DFT results

Q: What does r²SCAN give for Co4MgLa2 in Cmmm?
A: The V/N is 20.4 A^3/atom.

Task: estimate the r²SCAN result for W2Mn7N9 in P2_1.
Answer: V/N 12.5 A^3/atom

Q: What does r²SCAN give for Au2AgO4 in Cmmm?
A: The V/N is 15.6 A^3/atom.

Task: estimate the r²SCAN+rVV10 result for PtSi2As4 in P2/m.
Answer: V/N 21.3 A^3/atom

Task: estimate the r²SCAN result for Ga5BaSi3 in P1.
Answer: V/N 21.5 A^3/atom

Q: What does r²SCAN give for Co2NaN2 in P-3m1?
A: The V/N is 10.9 A^3/atom.

Q: What does r²SCAN+rVV10 give for BaFe2O3(OH)2·9H2O in P-1?
A: The V/N is 8.8 A^3/atom.

Q: What does optB86b-vdW give for BiCu in P6_3/m?
A: The V/N is 22.7 A^3/atom.